gaseous Ir(C5Me5)(C2H4)2 (name: bis(ethylene)(pentamethylcyclopentadienyl)iridium) was studied in binary-encounter-Bethe (BEB) theory on G0W0 levels//ωB97X-D3(BJ) (remark: not checked against measurements), where its electron-impact ionization rate coefficient (Maxwellian electrons, kT = 2 eV) equals 2.8e-15 m³/s, its electron-impact ionization rate coefficient (Maxwellian electrons, kT = 3 eV) equals 1.6e-14 m³/s, its electron-impact ionization rate coefficient (Maxwellian electrons, kT = 5 eV) equals 8.3e-14 m³/s and its electron-impact ionization rate coefficient (Maxwellian electrons, kT = 10 eV) equals 3.7e-13 m³/s.
gaseous HfEt (name: ethylhafnium) was studied in binary-encounter-Bethe (BEB) theory on G0W0 levels//ωB97X-D3(BJ) (remark: not checked against measurements), where its electron-impact ionization rate coefficient (Maxwellian electrons, kT = 2 eV) equals 2.9e-15 m³/s, its electron-impact ionization rate coefficient (Maxwellian electrons, kT = 3 eV) equals 1.2e-14 m³/s, its electron-impact ionization rate coefficient (Maxwellian electrons, kT = 5 eV) equals 4.4e-14 m³/s and its electron-impact ionization rate coefficient (Maxwellian electrons, kT = 10 eV) equals 1.4e-13 m³/s.
Within binary-encounter-Bethe (BEB) theory on G0W0 levels//ωB97X-D3(BJ), gaseous SiF2(OMe) (name: difluoro(methoxo)silicon) (remark: not checked against measurements) is found to have an electron-impact ionization rate coefficient (Maxwellian electrons, kT = 2 eV) of 1.1e-16 m³/s, an electron-impact ionization rate coefficient (Maxwellian electrons, kT = 3 eV) of 1e-15 m³/s, an electron-impact ionization rate coefficient (Maxwellian electrons, kT = 5 eV) of 7.8e-15 m³/s and an electron-impact ionization rate coefficient (Maxwellian electrons, kT = 10 eV) of 4.9e-14 m³/s.
gaseous SeH(NHtBu) (name: (tert-butylamido)hydridoselenium) was studied in binary-encounter-Bethe (BEB) theory on Hartree-Fock orbitals with an ωB97M-V threshold (remark: not checked against measurements), where its electron-impact ionization rate coefficient (Maxwellian electrons, kT = 2 eV) equals 5.1e-16 m³/s, its electron-impact ionization rate coefficient (Maxwellian electrons, kT = 3 eV) equals 3.7e-15 m³/s, its electron-impact ionization rate coefficient (Maxwellian electrons, kT = 5 eV) equals 2.3e-14 m³/s and its electron-impact ionization rate coefficient (Maxwellian electrons, kT = 10 eV) equals 1.2e-13 m³/s.
gaseous SiH3(iBu) (name: isobutylsilane) was studied in binary-encounter-Bethe (BEB) theory on G0W0 levels//ωB97X-D3(BJ) (remark: not checked against measurements), where its electron-impact ionization rate coefficient (Maxwellian electrons, kT = 2 eV) equals 2.6e-16 m³/s, its electron-impact ionization rate coefficient (Maxwellian electrons, kT = 3 eV) equals 2.6e-15 m³/s, its electron-impact ionization rate coefficient (Maxwellian electrons, kT = 5 eV) equals 2e-14 m³/s and its electron-impact ionization rate coefficient (Maxwellian electrons, kT = 10 eV) equals 1.1e-13 m³/s.
gaseous MnBr2 (name: manganese dibromide) was studied in binary-encounter-Bethe (BEB) theory on G0W0 levels//ωB97X-D3(BJ) (remark: not checked against measurements), where its electron-impact ionization rate coefficient (Maxwellian electrons, kT = 2 eV) equals 3.9e-16 m³/s, its electron-impact ionization rate coefficient (Maxwellian electrons, kT = 3 eV) equals 3.2e-15 m³/s, its electron-impact ionization rate coefficient (Maxwellian electrons, kT = 5 eV) equals 2e-14 m³/s and its electron-impact ionization rate coefficient (Maxwellian electrons, kT = 10 eV) equals 9.6e-14 m³/s.
Within binary-encounter-Bethe (BEB) theory on G0W0 levels//ωB97X-D3(BJ), gaseous InMe2(acac) (name: (acetylacetonato)dimethylindium) (remark: not checked against measurements) is found to have an electron-impact ionization rate coefficient (Maxwellian electrons, kT = 2 eV) of 7.1e-16 m³/s, an electron-impact ionization rate coefficient (Maxwellian electrons, kT = 3 eV) of 5.4e-15 m³/s, an electron-impact ionization rate coefficient (Maxwellian electrons, kT = 5 eV) of 3.4e-14 m³/s and an electron-impact ionization rate coefficient (Maxwellian electrons, kT = 10 eV) of 1.8e-13 m³/s.
gaseous RhH(PF3) (name: hydrido(trifluorophosphine)rhodium) was studied in binary-encounter-Bethe (BEB) theory on G0W0 levels//ωB97X-D3(BJ) (remark: not checked against measurements), where its electron-impact ionization rate coefficient (Maxwellian electrons, kT = 2 eV) equals 6.7e-16 m³/s, its electron-impact ionization rate coefficient (Maxwellian electrons, kT = 3 eV) equals 4.1e-15 m³/s, its electron-impact ionization rate coefficient (Maxwellian electrons, kT = 5 eV) equals 2.1e-14 m³/s and its electron-impact ionization rate coefficient (Maxwellian electrons, kT = 10 eV) equals 9.6e-14 m³/s.
Within binary-encounter-Bethe (BEB) theory on G0W0 levels//ωB97X-D3(BJ), gaseous Zr(OH)3 (name: trihydroxozirconium) (remark: not checked against measurements) is found to have an electron-impact ionization rate coefficient (Maxwellian electrons, kT = 2 eV) of 9.5e-16 m³/s, an electron-impact ionization rate coefficient (Maxwellian electrons, kT = 3 eV) of 4.6e-15 m³/s, an electron-impact ionization rate coefficient (Maxwellian electrons, kT = 5 eV) of 2.1e-14 m³/s and an electron-impact ionization rate coefficient (Maxwellian electrons, kT = 10 eV) of 8.8e-14 m³/s.
Within binary-encounter-Bethe (BEB) theory on G0W0 levels//ωB97X-D3(BJ), gaseous ZnEt(iPr) (name: ethyl(isopropyl)zinc) (remark: not checked against measurements) is found to have an electron-impact ionization rate coefficient (Maxwellian electrons, kT = 2 eV) of 5.3e-16 m³/s, an electron-impact ionization rate coefficient (Maxwellian electrons, kT = 3 eV) of 4e-15 m³/s, an electron-impact ionization rate coefficient (Maxwellian electrons, kT = 5 eV) of 2.5e-14 m³/s and an electron-impact ionization rate coefficient (Maxwellian electrons, kT = 10 eV) of 1.3e-13 m³/s.
gaseous WO2(OtBu)2 (name: bis(tert-butoxo)dioxotungsten) was studied in binary-encounter-Bethe (BEB) theory on Hartree-Fock orbitals with an ωB97M-V threshold (remark: not checked against measurements), where its electron-impact ionization rate coefficient (Maxwellian electrons, kT = 2 eV) equals 2.3e-16 m³/s, its electron-impact ionization rate coefficient (Maxwellian electrons, kT = 3 eV) equals 2.7e-15 m³/s, its electron-impact ionization rate coefficient (Maxwellian electrons, kT = 5 eV) equals 2.4e-14 m³/s and its electron-impact ionization rate coefficient (Maxwellian electrons, kT = 10 eV) equals 1.6e-13 m³/s.
Within binary-encounter-Bethe (BEB) theory on G0W0 levels//ωB97X-D3(BJ), gaseous Hf(OtBu)3 (name: tris(tert-butoxo)hafnium) (remark: not checked against measurements) is found to have an electron-impact ionization rate coefficient (Maxwellian electrons, kT = 2 eV) of 2e-15 m³/s, an electron-impact ionization rate coefficient (Maxwellian electrons, kT = 3 eV) of 1.1e-14 m³/s, an electron-impact ionization rate coefficient (Maxwellian electrons, kT = 5 eV) of 6.5e-14 m³/s and an electron-impact ionization rate coefficient (Maxwellian electrons, kT = 10 eV) of 3.2e-13 m³/s.
gaseous SiH3Ph (name: phenylsilane) was studied in binary-encounter-Bethe (BEB) theory on G0W0 levels//ωB97X-D3(BJ) (remark: not checked against measurements), where its electron-impact ionization rate coefficient (Maxwellian electrons, kT = 2 eV) equals 5.5e-16 m³/s, its electron-impact ionization rate coefficient (Maxwellian electrons, kT = 3 eV) equals 4.3e-15 m³/s, its electron-impact ionization rate coefficient (Maxwellian electrons, kT = 5 eV) equals 2.7e-14 m³/s and its electron-impact ionization rate coefficient (Maxwellian electrons, kT = 10 eV) equals 1.3e-13 m³/s.
Within binary-encounter-Bethe (BEB) theory on G0W0 levels//ωB97X-D3(BJ), gaseous Rh(Me-amd)(CO) (name: carbonyl(N,N'-dimethylacetamidinato)rhodium) (remark: not checked against measurements) is found to have an electron-impact ionization rate coefficient (Maxwellian electrons, kT = 2 eV) of 1.7e-15 m³/s, an electron-impact ionization rate coefficient (Maxwellian electrons, kT = 3 eV) of 9.3e-15 m³/s, an electron-impact ionization rate coefficient (Maxwellian electrons, kT = 5 eV) of 4.6e-14 m³/s and an electron-impact ionization rate coefficient (Maxwellian electrons, kT = 10 eV) of 2e-13 m³/s.
gaseous Bi(OMe)2 (name: dimethoxobismuth) was studied in binary-encounter-Bethe (BEB) theory on G0W0 levels//ωB97X-D3(BJ) (remark: not checked against measurements), where its electron-impact ionization rate coefficient (Maxwellian electrons, kT = 2 eV) equals 6.5e-16 m³/s, its electron-impact ionization rate coefficient (Maxwellian electrons, kT = 3 eV) equals 4.2e-15 m³/s, its electron-impact ionization rate coefficient (Maxwellian electrons, kT = 5 eV) equals 2.3e-14 m³/s and its electron-impact ionization rate coefficient (Maxwellian electrons, kT = 10 eV) equals 1.1e-13 m³/s.
Within binary-encounter-Bethe (BEB) theory on G0W0 levels//ωB97X-D3(BJ), gaseous MoCl(CO)2 (name: dicarbonylchloromolybdenum) (remark: not checked against measurements; a ground state's spin is unsure) is found to have an electron-impact ionization rate coefficient (Maxwellian electrons, kT = 2 eV) of 5.8e-16 m³/s, an electron-impact ionization rate coefficient (Maxwellian electrons, kT = 3 eV) of 4e-15 m³/s, an electron-impact ionization rate coefficient (Maxwellian electrons, kT = 5 eV) of 2.3e-14 m³/s and an electron-impact ionization rate coefficient (Maxwellian electrons, kT = 10 eV) of 1.1e-13 m³/s.
Within binary-encounter-Bethe (BEB) theory on G0W0 levels//ωB97X-D3(BJ), gaseous PdF2 (name: palladium difluoride) (remark: not checked against measurements; a ground state's spin is unsure) is found to have an electron-impact ionization rate coefficient (Maxwellian electrons, kT = 2 eV) of 6.4e-17 m³/s, an electron-impact ionization rate coefficient (Maxwellian electrons, kT = 3 eV) of 7.6e-16 m³/s, an electron-impact ionization rate coefficient (Maxwellian electrons, kT = 5 eV) of 6.6e-15 m³/s and an electron-impact ionization rate coefficient (Maxwellian electrons, kT = 10 eV) of 4.2e-14 m³/s.
gaseous Me2C=CH2 (name: isobutene) was studied in binary-encounter-Bethe (BEB) theory on G0W0 levels//ωB97X-D3(BJ) (remark: not checked against measurements), where its electron-impact ionization rate coefficient (Maxwellian electrons, kT = 2 eV) equals 2.4e-16 m³/s, its electron-impact ionization rate coefficient (Maxwellian electrons, kT = 3 eV) equals 2e-15 m³/s, its electron-impact ionization rate coefficient (Maxwellian electrons, kT = 5 eV) equals 1.4e-14 m³/s and its electron-impact ionization rate coefficient (Maxwellian electrons, kT = 10 eV) equals 7.5e-14 m³/s.
Within binary-encounter-Bethe (BEB) theory on G0W0 levels//ωB97X-D3(BJ), gaseous Te(CF3)2 (name: bis(trifluoromethyl)tellurium) (remark: not checked against measurements) is found to have an electron-impact ionization rate coefficient (Maxwellian electrons, kT = 2 eV) of 2.6e-16 m³/s, an electron-impact ionization rate coefficient (Maxwellian electrons, kT = 3 eV) of 2e-15 m³/s, an electron-impact ionization rate coefficient (Maxwellian electrons, kT = 5 eV) of 1.3e-14 m³/s and an electron-impact ionization rate coefficient (Maxwellian electrons, kT = 10 eV) of 7.6e-14 m³/s.
Within binary-encounter-Bethe (BEB) theory on G0W0 levels//ωB97X-D3(BJ), gaseous AlH2(hmds) (name: (bis(trimethylsilyl)amido)dihydridoaluminium) (remark: not checked against measurements) is found to have an electron-impact ionization rate coefficient (Maxwellian electrons, kT = 2 eV) of 7.2e-16 m³/s, an electron-impact ionization rate coefficient (Maxwellian electrons, kT = 3 eV) of 6.3e-15 m³/s, an electron-impact ionization rate coefficient (Maxwellian electrons, kT = 5 eV) of 4.4e-14 m³/s and an electron-impact ionization rate coefficient (Maxwellian electrons, kT = 10 eV) of 2.3e-13 m³/s.
gaseous SiEt2 (name: diethylsilicon) was studied in binary-encounter-Bethe (BEB) theory on G0W0 levels//ωB97X-D3(BJ) (remark: not checked against measurements), where its electron-impact ionization rate coefficient (Maxwellian electrons, kT = 2 eV) equals 7.5e-16 m³/s, its electron-impact ionization rate coefficient (Maxwellian electrons, kT = 3 eV) equals 4.8e-15 m³/s, its electron-impact ionization rate coefficient (Maxwellian electrons, kT = 5 eV) equals 2.7e-14 m³/s and its electron-impact ionization rate coefficient (Maxwellian electrons, kT = 10 eV) equals 1.3e-13 m³/s.
gaseous Si(SiH3)3 (name: tris(silyl)silicon) was studied in binary-encounter-Bethe (BEB) theory on G0W0 levels//ωB97X-D3(BJ) (remark: not checked against measurements), where its electron-impact ionization rate coefficient (Maxwellian electrons, kT = 2 eV) equals 8e-16 m³/s, its electron-impact ionization rate coefficient (Maxwellian electrons, kT = 3 eV) equals 5.7e-15 m³/s, its electron-impact ionization rate coefficient (Maxwellian electrons, kT = 5 eV) equals 3.4e-14 m³/s and its electron-impact ionization rate coefficient (Maxwellian electrons, kT = 10 eV) equals 1.6e-13 m³/s.
Within binary-encounter-Bethe (BEB) theory on G0W0 levels//ωB97X-D3(BJ), gaseous ZnEt(SH) (name: ethyl(sulfanyl)zinc) (remark: not checked against measurements) is found to have an electron-impact ionization rate coefficient (Maxwellian electrons, kT = 2 eV) of 4.4e-16 m³/s, an electron-impact ionization rate coefficient (Maxwellian electrons, kT = 3 eV) of 3.3e-15 m³/s, an electron-impact ionization rate coefficient (Maxwellian electrons, kT = 5 eV) of 2e-14 m³/s and an electron-impact ionization rate coefficient (Maxwellian electrons, kT = 10 eV) of 9.9e-14 m³/s.
Within binary-encounter-Bethe (BEB) theory on G0W0 levels//ωB97X-D3(BJ), gaseous RhCp(C2H4)(CO) (name: carbonyl(cyclopentadienyl)(ethylene)rhodium) (remark: not checked against measurements) is found to have an electron-impact ionization rate coefficient (Maxwellian electrons, kT = 2 eV) of 1.4e-15 m³/s, an electron-impact ionization rate coefficient (Maxwellian electrons, kT = 3 eV) of 8.4e-15 m³/s, an electron-impact ionization rate coefficient (Maxwellian electrons, kT = 5 eV) of 4.5e-14 m³/s and an electron-impact ionization rate coefficient (Maxwellian electrons, kT = 10 eV) of 2.1e-13 m³/s.
Within binary-encounter-Bethe (BEB) theory on G0W0 levels//ωB97X-D3(BJ), gaseous IrCp(vtms) (name: (cyclopentadienyl)(vinyltrimethylsilane)iridium) (remark: not checked against measurements) is found to have an electron-impact ionization rate coefficient (Maxwellian electrons, kT = 2 eV) of 2.8e-15 m³/s, an electron-impact ionization rate coefficient (Maxwellian electrons, kT = 3 eV) of 1.5e-14 m³/s, an electron-impact ionization rate coefficient (Maxwellian electrons, kT = 5 eV) of 7.5e-14 m³/s and an electron-impact ionization rate coefficient (Maxwellian electrons, kT = 10 eV) of 3.3e-13 m³/s.
gaseous ZnCl(NEt2) (name: chloro(diethylamido)zinc) was studied in binary-encounter-Bethe (BEB) theory on G0W0 levels//ωB97X-D3(BJ) (remark: not checked against measurements), where its electron-impact ionization rate coefficient (Maxwellian electrons, kT = 2 eV) equals 5.5e-16 m³/s, its electron-impact ionization rate coefficient (Maxwellian electrons, kT = 3 eV) equals 4.1e-15 m³/s, its electron-impact ionization rate coefficient (Maxwellian electrons, kT = 5 eV) equals 2.6e-14 m³/s and its electron-impact ionization rate coefficient (Maxwellian electrons, kT = 10 eV) equals 1.4e-13 m³/s.
Within binary-encounter-Bethe (BEB) theory on G0W0 levels//ωB97X-D3(BJ), gaseous CHClI2 (name: chlorodiiodomethane) (remark: not checked against measurements) is found to have an electron-impact ionization rate coefficient (Maxwellian electrons, kT = 2 eV) of 7.4e-16 m³/s, an electron-impact ionization rate coefficient (Maxwellian electrons, kT = 3 eV) of 5.5e-15 m³/s, an electron-impact ionization rate coefficient (Maxwellian electrons, kT = 5 eV) of 3.2e-14 m³/s and an electron-impact ionization rate coefficient (Maxwellian electrons, kT = 10 eV) of 1.4e-13 m³/s.
Within binary-encounter-Bethe (BEB) theory on G0W0 levels//ωB97X-D3(BJ), gaseous Ga(EtCp)Me2 (name: (ethylcyclopentadienyl)dimethylgallium) (remark: not checked against measurements) is found to have an electron-impact ionization rate coefficient (Maxwellian electrons, kT = 2 eV) of 1.1e-15 m³/s, an electron-impact ionization rate coefficient (Maxwellian electrons, kT = 3 eV) of 7.3e-15 m³/s, an electron-impact ionization rate coefficient (Maxwellian electrons, kT = 5 eV) of 4.2e-14 m³/s and an electron-impact ionization rate coefficient (Maxwellian electrons, kT = 10 eV) of 2e-13 m³/s.
Within binary-encounter-Bethe (BEB) theory on G0W0 levels//ωB97X-D3(BJ), gaseous RuF2(CO)4 (name: tetracarbonyldifluororuthenium) (remark: not checked against measurements) is found to have an electron-impact ionization rate coefficient (Maxwellian electrons, kT = 2 eV) of 2.3e-16 m³/s, an electron-impact ionization rate coefficient (Maxwellian electrons, kT = 3 eV) of 2.2e-15 m³/s, an electron-impact ionization rate coefficient (Maxwellian electrons, kT = 5 eV) of 1.7e-14 m³/s and an electron-impact ionization rate coefficient (Maxwellian electrons, kT = 10 eV) of 1e-13 m³/s.
gaseous NF (name: nitrogen monofluoride) was studied in binary-encounter-Bethe (BEB) theory on G0W0 levels//ωB97X-D3(BJ) (remark: not checked against measurements), where its electron-impact ionization rate coefficient (Maxwellian electrons, kT = 2 eV) equals 1.4e-17 m³/s, its electron-impact ionization rate coefficient (Maxwellian electrons, kT = 3 eV) equals 1.7e-16 m³/s, its electron-impact ionization rate coefficient (Maxwellian electrons, kT = 5 eV) equals 1.7e-15 m³/s and its electron-impact ionization rate coefficient (Maxwellian electrons, kT = 10 eV) equals 1.2e-14 m³/s.
gaseous MnCp(CO)(N2) (name: carbonyl(cyclopentadienyl)(dinitrogen)manganese) was studied in binary-encounter-Bethe (BEB) theory on G0W0 levels//ωB97X-D3(BJ) (remark: not checked against measurements; a ground state's spin is unsure), where its electron-impact ionization rate coefficient (Maxwellian electrons, kT = 2 eV) equals 1.2e-15 m³/s, its electron-impact ionization rate coefficient (Maxwellian electrons, kT = 3 eV) equals 6.4e-15 m³/s, its electron-impact ionization rate coefficient (Maxwellian electrons, kT = 5 eV) equals 3.3e-14 m³/s and its electron-impact ionization rate coefficient (Maxwellian electrons, kT = 10 eV) equals 1.5e-13 m³/s.
Within binary-encounter-Bethe (BEB) theory on G0W0 levels//ωB97X-D3(BJ), gaseous Ge(CH2tBu)Cl3 (name: trichloro(neopentyl)germane) (remark: not checked against measurements) is found to have an electron-impact ionization rate coefficient (Maxwellian electrons, kT = 2 eV) of 4.1e-16 m³/s, an electron-impact ionization rate coefficient (Maxwellian electrons, kT = 3 eV) of 4.3e-15 m³/s, an electron-impact ionization rate coefficient (Maxwellian electrons, kT = 5 eV) of 3.3e-14 m³/s and an electron-impact ionization rate coefficient (Maxwellian electrons, kT = 10 eV) of 1.8e-13 m³/s.